First-principles data

Crystal & Space group & Functional & Theoretical bandgap energy [eV] \\
\hline
LaThPt$_4$Si$_4$ & No. 65 & DFT-HSE06 & 0.00 \\